First-principles data

4H-CSi (space group P6$_3$mc), Se atom occupying a C lattice site (Se$_\text{C}$), 4H structure, h site of the C sublattice, 1 × 10^20 charge-neutral defects per cm³ | r2SCAN + T-matrix and Boltzmann transport (remark: this method missed its lab check) | mean phonon-defect scattering rate from the force-constant change alone (2 THz): 0.12 ns⁻¹ | mean phonon-defect scattering rate from the force-constant change alone (3 THz): 0.64 ns⁻¹ | mean phonon-defect scattering rate from the force-constant change alone (4 THz): 2.3 ns⁻¹ | mean phonon-defect scattering rate from the force-constant change alone (6 THz): 20 ns⁻¹ | mean phonon-defect scattering rate from the force-constant change alone (8 THz): 110 ns⁻¹ | mean phonon-defect scattering rate from the force-constant change alone (12 THz): 91 ns⁻¹